Computed values

| crystal | symmetry | system | theory | remark | result |
|---|---|---|---|---|---|
| η-AuSn4 | Ccce | +4.5% shear strain between [100] and [010] | PET-OMAD-S (machine-learned potential) | - | strain energy per atom 1.152 meV/atom; shear component of the stress tensor 0.323 GPa |
| MnCuSrGe2 | I-4m2, #119 | uniaxial [001] strain of +3% | HSEsol | doubtful | strain energy per atom 5.046 meV/atom; uniaxial normal stress (compression negative) 2.767 GPa |
| Cd2CrAl3O8 | R-3m | +3.38% shear strain between [11-20] and [0001] | MACE-MPA-0 (machine-learned potential) | - | strain energy per atom 2.335 meV/atom; shear component of the stress tensor 1.998 GPa |
| Sn2InCuO6 | R3, #146 | uniaxial [11-20] strain of -1% | DFT-r2SCAN | - | strain energy per atom 0.783 meV/atom; uniaxial normal stress (compression negative) -1.908 GPa |
| MgSr3Ba4Ge4 | Pm, #6 | (001) in-plane biaxial strain of +2.25% | MACE-MPA-0+D3(BJ) (machine-learned potential) | - | strain energy per atom 4.546 meV/atom; average in-plane stress (σxx + σyy)/2 (tensile > 0) 0.944 GPa |
| C8H6S2 | P21/c | +3.6% shear strain between [001] and [010] | r²SCAN+D3(BJ) | - | strain energy per atom 0.295 meV/atom; shear component of the stress tensor 0.230 GPa |
| calcite-type NiCO3 | - | uniaxial ε_[1-100] = +2%, ε⊥ = 0 | MACE-MPA-0 (machine-learned potential) | not the ground state | strain energy per atom 2.773 meV/atom; uniaxial normal stress (compression negative) 4.775 GPa |
| C2N2 | Pbca, #61 | (001) in-plane biaxial strain of +1% | rev-vdW-DF2 | - | strain energy per atom -0.119 meV/atom; average in-plane stress (σxx + σyy)/2 (tensile > 0) 0.099 GPa |
| ZnHg2CdTe4 | I-4, #82 | (001) in-plane biaxial strain of +1.6% | DFT-r2SCAN | - | strain energy per atom 2.197 meV/atom; average in-plane stress (σxx + σyy)/2 (tensile > 0) 0.680 GPa |
| Sn5SSe3Te | I4mm, #107 | uniaxial [001] strain of -2% | DFT-r2SCAN | - | strain energy per atom 2.939 meV/atom; uniaxial normal stress (compression negative) -1.725 GPa |
| Na3Ba3Sb2Bi | P-62m, #189 | applied [11-20]–[0001] shear of +3.6% | PET-OMAD-S (machine-learned potential) | - | strain energy per atom 3.044 meV/atom; shear component of the stress tensor 0.785 GPa |
| C6N4 | P2_1/c, #14 | (010) in-plane biaxial strain of -0.8% | SevenNet-l3i5+D3(BJ) (machine-learned potential) | - | strain energy per atom 0.108 meV/atom; average in-plane stress (σxx + σyy)/2 (tensile > 0) -0.138 GPa |